Computed values

According to r2SCAN, Nb2Te3 [P21/m] has a CIE 1976 lightness of 70, an a* value of 1, a CIELAB b* (+ yellow, − blue) of -1 and a chroma (C*ab) of 1.

According to r2SCAN, Ta2CuGa3 [P63/mmc] has a N(EF) of 0.17 per eV per atom.